Compound & Case & Method & Remark & Result \\
\hline
ruthenium (0001) (clean starting surface, added fluorine coverage 1.3 nm⁻²) & recoil ejection of F from the surface, momentum imparted along the outward normal to the topmost atom, F, held to the surface by 3 F-Ru bonds, 0.76 nm² surface cell at 0 K & r2SCAN molecular dynamics & not checked against measurements; the fragment may still share charge with the slab where its flight was stopped & estimated kinetic energy remaining in the outward motion of F once free of the surface, given a recoil of 4.323 eV 0.11 eV \\
molybdenum (110) (clean starting surface, added fluorine coverage 7.2 nm⁻²) & recoil ejection of F from the surface, momentum imparted along the outward normal to the topmost atom, F, held to the surface by 3 F-Mo bonds, 0.84 nm² surface cell at 0 K & r2SCAN molecular dynamics & not checked against measurements; may be off, as the trajectory didn't conserve energy well; the fragment may still share charge with the slab where its flight was stopped & estimated kinetic energy remaining in the outward motion of F once free of the surface, given a recoil of 5.733 eV 0.17 eV \\